Computed values

| crystal | space group | case | functional | remark | result |
|---|---|---|---|---|---|
| CoCdO₂ | P4̄m2, tetragonal | - | r²SCAN | not the ground state | density of electronic states g(E) within roughly 0.2 eV on either side of the Fermi level 0.166 states/eV per atom; ⟨vF⟩ 2.235 10⁵ m/s; spin polarisation in the vicinity of the Fermi level -81.17 %; max. atomic spin moment ms 2.649 Bohr magnetons |
| Ga₂BSb₃ | P3m1, trigonal | P = 1.5 GPa | RPBE | - | density of electronic states g(E) within roughly 0.2 eV on either side of the Fermi level 0.033 states/eV per atom |
| TiZrHf₂N₄ | Cm, monoclinic | (001) plane strained biaxially by +0.8% | GGA-PBE | - | density of electronic states g(E) within roughly 0.2 eV on either side of the Fermi level 0.390 states/eV per atom; strain-induced change in total energy 2.099 meV atom⁻¹; mean biaxial stress (tension positive) 4.091 GPa |
| ordered Ta₀.₅Nb₀.₅N | P3m1, trigonal | - | SCAN | - | density of electronic states g(E) within roughly 0.2 eV on either side of the Fermi level 0.234 states/eV per atom; ⟨vF⟩ 3.334 10⁵ m/s |
| Sr2RhO4 | I4/mmm | - | GGA-PBEsol | - | density of electronic states g(E) within roughly 0.2 eV on either side of the Fermi level 0.484 states/eV per atom; spin polarisation in the vicinity of the Fermi level -27.98 %; max. atomic spin moment ms 0.458 Bohr magnetons |
| BiNaH₆ | R3̄, rhombohedral | (0001) plane strained biaxially by -0.75% | GGA-PBEsol | doubtful | density of electronic states g(E) within roughly 0.2 eV on either side of the Fermi level 0.076 states/eV per atom |
| CdSiSb₂ | P4/mmm, tetragonal | lattice parameters set to CuSiSb₂ values | GGA-PBE | - | density of electronic states g(E) within roughly 0.2 eV on either side of the Fermi level 0.453 states/eV per atom |
| Al₆NbTi | P4/mmm, tetragonal | - | GGA-PBE | - | density of electronic states g(E) within roughly 0.2 eV on either side of the Fermi level 0.295 states/eV per atom |